Calculated properties

At the DFT-r2SCAN level, triclinic copper platinum scandium oxide CuPt2ScO6 (space group P-1) shows a heat of formation of -1.42 eV per atom.